Simulation summary

RPBE//rev-vdW-DF2 run on reaction Mo((CH3)3CN)2Cl2(g) + 3 H2(g) → Mo(s) + 2 CH3CN(g) + 4 CH4(g) + 2 HCl(g) (remark: this method missed its lab check, putting depositions too far uphill) finished: electronic reaction energy = 0.14 eV, reaction free energy with each gas at 1 bar (200 °C) = -2.99 eV, reaction free energy with each gas at 1 bar (300 °C) = -3.62 eV, reaction free energy with each gas at 1 bar (400 °C) = -4.24 eV
RPBE//rev-vdW-DF2 run on RhF6(g) + 3/2 SiH4(g) → Rh(s) + 3/2 SiF4(g) + 3 H2(g) (remark: this method missed its lab check, putting depositions too far uphill) finished: electronic reaction energy = -14.30 eV, reaction free energy with each gas at 1 bar (200 °C) = -15.36 eV, reaction free energy with each gas at 1 bar (300 °C) = -15.57 eV, reaction free energy with each gas at 1 bar (400 °C) = -15.79 eV
rev-vdW-DF2 run on reaction Ru(cymene)(chd)(g) + 43/2 O2(g) → Ru(s) + 16 CO2(g) + 11 H2O(g), chd: 1,3-cyclohexadiene, cymene: p-cymene (remark: this method missed its lab check, putting depositions too far uphill) finished: electronic reaction energy = -88.43 eV, reaction free energy with each gas at 1 bar (200 °C) = -90.76 eV, reaction free energy with each gas at 1 bar (300 °C) = -91.35 eV, reaction free energy with each gas at 1 bar (400 °C) = -91.94 eV
rev-vdW-DF2 run on the reaction Ir(acac)3(g) + 21/2 O2(g) → Ir(s) + 9 CO2(g) + 6 CO(g) + 15/2 H2(g) + 3 H2O(g), acac: acetylacetonate (remark: this method missed its lab check, putting depositions too far uphill) finished: electronic reaction energy = -33.85 eV, reaction free energy with each gas at 1 bar (200 °C) = -44.68 eV, reaction free energy with each gas at 1 bar (300 °C) = -46.58 eV, reaction free energy with each gas at 1 bar (400 °C) = -48.50 eV